First-principles data

cadmium telluride, (110) surface, film thickness 9.2 Å by PBEsol → surface energy 0.27 J/m2
monoclinic MgPb in #12, (100) surface, film thickness 16.4 Å by LDA (remark: doubtful: it includes the strain energy of another functional's geometry) → surface energy 0.47 J/m2
rocksalt silver chloride, (001) surface, film thickness 5.4 Å by PET-MAD-S 1.6 (machine-learned potential) → surface energy 0.19 J/m2
monoclinic Ni2GeSi in #11, (010) surface, film thickness 6.9 Å by PBE → surface energy 1.59 J/m2